First-principles data

At the r²SCAN level, CsBaIrH$_6$ (space group F$\bar{4}$3m) shows a heat of formation of -0.58 eV per atom.
At the r²SCAN level, ZnY2ScC (space group P4/mmm) shows a density of 4.634 g/cm^3, an average nearest-neighbour interatomic distance of 2.532 angstrom, a unit-cell parameter a of 4.936 angstrom, a lattice parameter c of 4.415 angstrom and a ⟨d⟩ from the Zn site to its 12 NNs of 3.371 angstrom.